First-principles data

[transition-state theory with Eckart tunneling on PW6B95-D3(BJ)//ωB97X-D3(BJ)] the gas-phase abstraction Mo(N(CH3)2)4 + H → Mo(CH3NCH2)(N(CH3)2)3 + H2 (remark: not checked against measurements; in ωB97M-V at 300 °C it's limited by collisions, so only an upper bound; part of the path wasn't followed, so the barrier may be higher; overstated, as the saddle lies below the reactants): log10(k∞/cm³ molecule⁻¹ s⁻¹) at 100 °C = -8.7, log10(k∞/cm³ molecule⁻¹ s⁻¹) at 200 °C = -8.6, log10(k∞/cm³ molecule⁻¹ s⁻¹) at 300 °C = -8.6, log10(k∞/cm³ molecule⁻¹ s⁻¹) at 400 °C = -8.5
[dielectric-dependent range-separated hybrid r²SCAN] Ta on Zr's site in free-standing monolayer 1T-ZrSe2 (remark: such values missed their lab check): transition level ε(0/+) measured from the VBM = 1.12 eV, transition level ε(0/+) measured down from the CBM = 0.71 eV, Fermi-level position of the +1/0 charge-state transition, with the vacuum level as zero = -5.38 eV, transition level ε(−/0) measured from the VBM = 1.47 eV, transition level ε(−/0) measured down from the CBM = 0.35 eV, Fermi-level position of the 0/-1 charge-state transition, with the vacuum level as zero = -5.03 eV
[DFT-PBEsol] diffusion of the Ir vacancy along the Σ3 (112)[1-10] symmetric tilt grain boundary in CsCl-type IrAl (remark: not checked against measurements): migration barrier Em, [1-10] direction = 3.60 eV, migration barrier Em, [11-1] direction = 3.92 eV, minimum migration barrier over directions, relative to the bulk value = -0.98 eV, migration barrier in the easiest direction minus the bulk's, plus the segregation energy = -0.76 eV
[transition-state theory on RPBE//r²SCAN+rVV10] otherwise clean Ge(001)-2×1 with its in-plane lattice constant strained by −1.5%, reaction SiH2* → SiH* + H* (decomposition of an adsorbed fragment; the group's H moves to a surface Ge atom that is two bonds from its site) bridging the two atoms of one dimer (Ge and Ge), surface supercell of 2.48 nm² (remark: r2SCAN+rVV10 missed its lab check on barriers): base-10 logarithm of the barrier-crossing rate constant in s⁻¹ at 300 °C = 2.5, base-10 logarithm of the barrier-crossing rate constant in s⁻¹ at 400 °C = 4.0, base-10 logarithm of the barrier-crossing rate constant in s⁻¹ at 500 °C = 5.2
[hybrid DFT (HSE06)] InP, Si atom occupying a P lattice site, spin state with total moment 1 μB for defect charge 0 and 0 μB for defect charge -1: ΔQ (0/-1) = 1.97 amu^½ Å, largest single-atom relaxation between charge states 0 and -1 = 0.09 Å
[HSE06-D3(BJ)//r²SCAN+rVV10] clean Si(001)-2×1, reaction SnH4(g) → SnH3* + H* (dissociative adsorption; SnH3 goes to the Ge atom and H to the Si atom) at the two atoms of one dimer (bare Si and bare Ge), 2.36 nm² cell (remark: not checked against measurements): adsorption energy before reaction (negative if bound) = -0.82 eV, reaction energy relative to the separated reactants = -2.40 eV
[RPBE//r²SCAN+rVV10] Cl-covered Si(001)-2×1, with one P atom just under the site, reaction GeH4(g) + Cl* → H* + GeH3Cl(g) (exchange with a surface group; the two bonds swap partners) at a surface Si atom, surface supercell of 2.36 nm² (remark: not checked against measurements; a lower path may exist): activation barrier from the adsorbed state = 1.88 eV, relative energy of the transition state (zero = separated reactants) = 1.96 eV, backward barrier from the adsorbed products = 0.83 eV
[transition-state theory with Eckart tunneling on ωB97M-V//ωB97X-D3(BJ)] formation of MoOF₂ and CO₂ from MoO₂F₂ and CO by gas-phase O-atom transfer (remark: this method missed its lab check on rates; needs a change of spin, so may be far slower): log10 of the HPL rate coefficient (cm³ molecule⁻¹ s⁻¹) on the singlet PES at 100 °C = -31.2, log10 of the HPL rate coefficient (cm³ molecule⁻¹ s⁻¹) on the singlet PES at 200 °C = -27.4, log10 of the HPL rate coefficient (cm³ molecule⁻¹ s⁻¹) on the singlet PES at 300 °C = -25.0, log10 of the HPL rate coefficient (cm³ molecule⁻¹ s⁻¹) on the singlet PES at 400 °C = -23.2
[B2GP-PLYP-D3(BJ)//ωB97X-D3(BJ)] gas-phase dissociative electron attachment e⁻ + Hf(EtCp)(NMe2) → Hf(EtCp)⁻ + NMe2 (remark: not checked against measurements; a ground state's spin is unsure; spin-contaminated): thermodynamic energy threshold E_thr at 0 K = 3.69 eV
[harmonic transition-state theory on optB88-vdW//rev-vdW-DF2] reaction IrO(MeCp)* → Ir(MeCp)* + O* on Ir(111) (remark: the same calculation in rev-vdW-DF2 missed its lab check on barriers): base-10 logarithm of the forward reaction rate constant in s⁻¹ at 200 °C = 9.2, base-10 logarithm of the forward reaction rate constant in s⁻¹ at 300 °C = 10.1, base-10 logarithm of the forward reaction rate constant in s⁻¹ at 400 °C = 10.7, base-10 logarithm of the per-site reverse rate constant in s⁻¹ at 300 °C and unit coverages = 6.0
[DFT-PBEsol] tungsten cluster containing 4 atoms, supported on rhodium(111), prior to any reaction with the substrate (remark: the same calculation in r2SCAN+rVV10 missed its lab check): energy of the heaped or upright form less the flat-lying form = 1.08 eV
[DFT (r2SCAN)] NaCl [Fm-3m], (110) surface, 15.8 Å slab, with a stepped cut in a cell of 5.60 × 7.92 Å, for the outermost Cl atom: Bader effective charge Q = -0.89 e, shortest Cl-Na interatomic distance = 2.733 Å